{"formula": "C interstitial near the nitrided SiO2/4H-SiC interface on the polar faces", "case": "5.6 Å into the amorphous SiO2 from interface 1, the Si face, (0001), of 4H-SiC against nitrided SiO2, bonded to 1 O + 1 Si at charge +2, bonded to 1 O + 2 Si at charge -1", "xc": "r2SCAN meta-GGA", "remark": "one site in one model; includes a wider rearrangement of the stack; the same calculation in HSE06 missed its lab check", "spacing of the (q/q−1) and (q+1/q) charge transition levels, U_eff = ε(q/q−1) − ε(q+1/q), at q = 0 [eV]": 2.84}